formula  space group  system  functional  volume [Å³/atom]
Bi2Tc2O7  I-42d  -  r2SCAN  13.1
Ca5Si6O17·6H2O  Cm, #8  -  r2SCAN+rVV10  10.1
MgCN2  I-42d, #122  -  r2SCAN+rVV10  13.5
HfCo2Bi  P3  -  r2SCAN+rVV10  17.2
RuSiO4  P1  -  r2SCAN  11.3
yttrium zinc selenide Y2ZnSe4  Pnma, #62  -  r2SCAN+rVV10  27.0
chromium tungsten oxide Cr2WO7  Cm, #8  -  r2SCAN  11.9
MnRhZrO5  Pbam  -  r2SCAN+U  10.8
barium iridium oxide Ba3Ir2O9  R-3m, #166  -  r2SCAN  14.0
Ga2O2(SeO3)  P-1  -  r2SCAN+rVV10  12.6
calcium carbide Ca4C3  C2/m, #12  -  r2SCAN  21.5
scandium manganese rhodium silicide Sc4MnRh6Si6  Im-3m, #229  no spin  r2SCAN  14.9